Compound	Space group	System	Theory	Average Al–Ge bond length (3 bonds of the defect Al, 64-site supercell, single k-point) [Å]
diamond-cubic Ge	Fd-3m	Al on Ge's site next to Bi on Ge's site, at the measured lattice, charge 0, C3v symmetry	RPBE	2.406